{"compound": "HfF4(100) slab", "system": "reaction Hf(HCOO)* + 3 F* → Hf vacancy + HfF3(HCOO)(g) at a top Hf atom (originally bonded to 6 F), 1.52 nm² surface cell", "method": "ωB97M-V//r²SCAN+rVV10", "remark": "not checked against measurements", "desorption energy of the etching product [eV]": 4.40}
{"compound": "CF2 on the fully Si–OH terminated 4H-SiC(0001) surface", "system": "1.02 intact molecules per nm²", "method": "r²SCAN+rVV10", "remark": "an idealized termination; at best metastable, as a reacted form is lower in r2SCAN+rVV10", "nearest nonbonded approach of adsorbate C to surface H [Å]": 1.84, "largest Δr(C–F) upon adsorption [Å]": -0.002}
{"compound": "gaseous GeMe4", "system": "name: tetramethylgermane", "method": "ωB97M-V//ωB97X-D3(BJ)", "ΔE for cation relaxation from the neutral equilibrium structure [eV]": -1.04}
{"compound": "Si(100)(2×1)-F, one F atop each dimer atom", "system": "etch step F2(g) → F (on a further Si and a further Si) + F (on a further Si), with the surface's Si-Si parted (the first reaction of F2 near the Si-Ge back bond of (*Ge)SiF3; once the site has reacted with 2 F2; Ge in place of two of the site's Si neighbours), 1.18 nm² surface cell", "method": "r²SCAN+rVV10", "remark": "this method missed its lab check on barriers; another bond may react more easily; the saddle may be that of another motion", "barrier height measured from the adsorbed state [eV]": 0.05, "transition-state energy vs. reactants at infinite separation [eV]": -0.13, "transition-state energy relative to the final state, ETS − EFS [eV]": 5.70, "overall barrier (largest rise from any state to a later one) [eV]": 0.05}
{"compound": "gas-phase dissociative ionization e⁻ + SiMe3(nBu) → SiMe3⁺ + nBu + 2 e⁻", "method": "B2GP-PLYP-D3(BJ)//ωB97X-D3(BJ)", "remark": "not checked against measurements", "thermodynamic threshold (T = 0 K) [eV]": 9.91}
{"compound": "indium gallium oxide (amorphous, 1 In per 1 Ga)", "system": "In atom (bonded to 5 O; 3.61 Å from the defect) at an O vacancy holding one H (charge +1; as H on metal; the missing O was bonded to 1 In and 2 Ga; nearest metals Ga at 1.8 Å, Ga at 2.2 Å, In at 2.5 Å, Ga at 2.8 Å and In at 3.6 Å)", "method": "DFT-r2SCAN", "remark": "such values missed their lab check, which had only other elements; a learned potential made the glass", "C_Q(¹¹⁵In) [MHz]": 165, "quadrupole asymmetry parameter η": 0.87}
{"compound": "aqueous cleavage of the Ge-S bond of Ge(OH)3-SGeH3 (a cluster model of sulfur-passivated germanium) by water", "system": "microsolvated by 3 additional waters, in pure water, associative channel", "method": "PBE0-D3(BJ)/SMD//B3LYP-D4", "remark": "this method missed its lab check", "Δ‡G at 25 °C (greatest increase from the reactants or any preceding local minimum) [kJ mol⁻¹]": 82.2, "log10 of the pseudo-first-order Eyring rate constant per bond in s⁻¹ at 25 °C in pure water": -1.6}
{"compound": "bare β-Ga2O3(010)", "system": "reaction Ga* + 3 HCOOH(g) → Ga vacancy holding 3 H + Ga(HCOO)3(g) at a top Ga atom (originally bonded to 3 O), 1.37 nm² cell", "method": "ωB97M-V//r²SCAN+rVV10", "remark": "r2SCAN+rVV10 missed its lab check on which materials etch; the surface is metastable, as it has a lower form", "net reaction energy per atom removed [eV]": -3.35}
{"compound": "BaAu5", "space_group": "P6/mmm, No. 191", "system": "r2SCAN-relaxed structure", "method": "LAK + Boltzmann transport with a constant mean free path", "remark": "the same calculation in r2SCAN missed its lab check; so anisotropic that a polycrystal's value can lie far from the mean", "Hall carrier density at 295 K from the absolute value of the average Hall coefficient [×10²² cm⁻³]": 3.17, "Hall mobility μH at 295 K per nanometer of mean free path [cm²/Vs]": 1.42}
{"compound": "reaction MoH2Cp2* → MoH2(cyclo[CCHCHCHCH])(Cp)* + H* on Mo(110) precovered with 11.4 H per nm²", "system": "surface cell area 1.75 nm²", "method": "rev-vdW-DF2", "remark": "the barrier may be far too high, as the path may not begin at the reactant's lowest pose", "C-H separation at the saddle point for the dissociating bond [Å]": 1.36, "magnitude of the TS imaginary frequency with the slab atoms held fixed [cm-1]": 671, "transition-state net Bader charge of the adsorbate [e]": -1.21, "ZPE correction to Ea,fwd [eV]": -0.18}
{"compound": "α-AlF3", "space_group": "R-3c", "system": "Cu on Al's site", "method": "DFT-r2SCAN", "remark": "the spin is unsure", "number of singly occupied orbitals in the 0 charge state": 2, "number of singly occupied orbitals in the -1 charge state": 1, "number of singly occupied orbitals in the -2 charge state": 0.0, "Cu local moment for q = 0 (PAW sphere) [Bohr magnetons]": 1.22, "Cu local moment for q = -1 (PAW sphere) [Bohr magnetons]": 0.84}
{"compound": "Nb6 cluster adsorbed on clean TiN(100)", "system": "without surface reaction", "method": "r²SCAN+rVV10", "remark": "this method missed its lab check; a larger cell may hold a lower, longer shape; the program warned about an electronic state", "energy of the heaped or upright form less the flat-lying form [eV]": 1.60}